First-principles data

HSE06-D3(BJ)//r2SCAN+rVV10 run on amorphous Al2O3 with 7.2 OH/nm², reaction O-[C3H9Si]* + MoO2Cl2 → O-MoOCl2(O[C3H9Si])* at a full inhibitor layer of (dimethylamino)trimethylsilane (bound by SiMe3(NMe2) + H* → SiC3H9* + C2H7N; 2.7 per nm²), 1.11 nm² cell (remark: not checked against measurements; one patch of a glass that a learned potential made; the slab has a lower form) finished: ΔETS (vs. separated reactants) = 0.42 eV, reaction barrier from the adsorbed state = 1.27 eV, reaction energy from the separated reactants to the adsorbed products = -1.43 eV
RPBE run on Nb (space group Im-3m), diffusion of interstitial O, path: the lowest for long-range travel (remark: an unconfirmed saddle; the same calculation in PBEsol missed its lab check) finished: lowest principal value of the migration dipole tensor, P_saddle − ⟨P_ground⟩ with the ground state averaged over its orientations (positive when it dilates the lattice) = 1.1 eV, middle eigenvalue of ΔP = P_saddle − ⟨P_ground state⟩, with ⟨ ⟩ the average over orientations (positive for lattice expansion) = 4.4 eV, highest principal value of the activation elastic dipole tensor (saddle point minus orientation-averaged ground state, positive for expansion) = 4.4 eV
r2SCAN+rVV10 run on HCHO adsorbed on the clean NiAl(110) surface, coverage 1.08 per nm², intact finished: shortest interfacial C-Ni bond, adsorbate C to substrate Ni = 1.93 Å, shortest interfacial O-Al bond, adsorbate O to substrate Al = 1.91 Å, largest change in C-O bond length on adsorption = 0.262 Å, largest change in C-H bond length on adsorption = -0.020 Å
transition-state theory on r2SCAN+rVV10 run on amorphous Si3N4 with 4.3 NH2 and 4.3 NH per nm², carrying the product of Ru(chd)(CO)3 → Ru(chd)(CO)2* + CO, reaction Ru(chd)(CO)2* + H2 → Ru(chd)(CO)(H2)* + CO (with the co-reactant's H-H bond parted), 1.16 nm² cell, gas at 10 Pa (remark: not checked against measurements; a lower path may exist; its edge-sharing tetrahedra may be unusually reactive; one patch of a glass that a learned potential made; the slab has a lower form; with estimated vibrations) finished: log10 of the net turnover frequency in s⁻¹ at 150 °C, neglecting competing reactions = -14.8, log10 of the net turnover frequency in s⁻¹ at 250 °C, neglecting competing reactions = -11.3, log10 of the net turnover frequency in s⁻¹ at 350 °C, neglecting competing reactions = -8.8, log10 of the net turnover frequency in s⁻¹ at 450 °C, neglecting competing reactions = -7.1